Calculated properties

SiOCH, modeled as methylated amorphous SiO₂ with 2.8 Si-CH₃ and 1.4 OH per nm², reaction O-H* + Ta(NtBu)(NMe2)3 → O-Ta(NHtBu)(NMe2)3* (Ta(NtBu)(NMe2)3 = (tert-butylimido)tris(dimethylamido)tantalum) at a full inhibitor layer of (dimethylamino)trimethylsilane (bound by SiMe3(NMe2) + H* → SiC3H9* + C2H7N; 0.7 per nm²), supercell area 1.45 nm², p_gas = 10 Pa; transition-state theory on r²SCAN+rVV10 (remark: not checked against measurements; one patch of a glass that a learned potential made; the product can fall back, so it assumes a further step that takes 1 s; the slab may have a lower form; with estimated vibrations); log10(net TOF / s⁻¹) at 150 °C, without competing reactions -3.9; log10(net TOF / s⁻¹) at 250 °C, without competing reactions -5.4; log10(net TOF / s⁻¹) at 350 °C, without competing reactions -7.4